DFT results

We ran DFT-r2SCAN on ordered Mo₀.₅W₀.₅N₂ (P6̄m2, #187) (+3% biaxial strain in the (11-20) plane) and found that its calculated band gap is 0.90 eV.
We ran r²SCAN+rVV10 on CoHf₆Te₂ (P6̄2m, #189) (on the lattice of Hf6CoSe2) and found that its calculated band gap is 0.00 eV.
We ran DFT-PBEsol on CoRh₂Ge (I4/mmm, #139) and found that its longitudinal speed of sound in a polycrystal is 5.678 km/s, its transverse speed of sound in a polycrystal is 2.823 km/s and its elastic Debye temperature is 402.9 K.
We ran HSE06+D3(BJ) on C₁₅H₂₆O₃S (P1, #1) and found that its calculated band gap is 5.74 eV.
We ran GW (G0W0 from r²SCAN) on Pb2BiTaO6 (Pmm2) and found that its calculated smallest direct gap is 1.996 eV.
When cubic perovskite SrTaO3 (Pm-3m) (+3% biaxial strain in the (110) plane) is calculated with v2-sregTM, the density of states within about 0.2 eV of the Fermi level is 0.244 states/eV per atom.
We ran DFT-r2SCAN on Al₉Mn₂Sr (P6/mmm, #191) and found that its volume is 18.3 Å³ per atom.
When Cu6ZnO8 (Fm-3m) (-1.5% uniaxial strain along [111]) is calculated with PBEsol+DMFT, the largest lasting moment of a d shell in the paramagnet is 0.386 μB, the largest instantaneous moment of a d shell is 0.883 μB and the mass enhancement of the quasiparticles is 2.860.